Simulation summary

We ran PBEsol on the (11-20) surface of InGaNSb (space group R3m) (5.8 Å film) and found that its mean nearest-neighbour distance is 2.134 Å, its extent of the slab's atomic coordinates along the surface normal is 4.890 Å and its minimum interatomic distance is 1.848 Å.
We ran PBE+D3(BJ) on the (0001) surface of beta-Si3N4 (space group P63/m) (5.9 Å film) and found that its ionization potential (IP) is 6.14 eV.
We ran PBEsol on a (11-20)-oriented surface of ordered Cd0.75Zn0.25S0.5Se0.5 (space group R3m) (6.2-Å-thick slab) and found that its surface energy is 0.36 J/m².
We ran PBEsol on a (10-10)-oriented surface of Hf2TiC3 (space group P-3m1) (11.1-Å-thick slab) and found that its E_vac − E_F is 3.64 eV.